{"compound": "C1 Hf1 Se1 Zr1", "space_group": "P6̄m2", "method": "DFT-r2SCAN", "total DOS at the Fermi energy calculated with SOC [per eV per atom]": 0.16}
{"compound": "B4 Ca1 Ni4", "space_group": "P4₂/n", "method": "DFT-r2SCAN", "hyperbolic spectral bandwidth Δ(ħω) [eV]": 0.00, "average interband ε₂ between 800 and 2500 nm": 32}
{"compound": "Al1 Ga3 P4", "space_group": "I4̄2m", "method": "DFT-r2SCAN", "∂Eg/∂p [meV/GPa]": -19.1, "calculated derivative of the band gap with respect to ln V [eV]": 1.70, "calculated direct-gap volume deformation potential aV [eV]": 1.89, "B [GPa]": 88.7}
{"compound": "Ag2 Cs1 Eu1 Te4", "space_group": "P4mm", "method": "r²SCAN+rVV10", "Bader partial charge averaged over Cs sites [e]": 0.75, "Bader partial charge averaged over Ag sites [e]": 0.10, "Bader partial charge averaged over Eu sites [e]": 1.43, "Bader partial charge averaged over Te sites [e]": -0.59}